## a-TiO₂, reaction Ti-O + HF → Ti-F + H-O of one molecule with one Ti-O bond, reactant geometry, molecule beside one Ti–O bond (1.88 Å) picked for low saddle-point energy, attacked Ti bound to 6 O, leaving O shared by 3 Ti, angles of 94° and 131° with this bond
r2SCAN+rVV10 results
remark: a learned potential made the glass
Bader charge of the attacked Ti: 2.30 e
Bader charge of the leaving O: -1.17 e
Bader charge of the molecule's F: -0.79 e
Bader charge of the transferred H: 0.74 e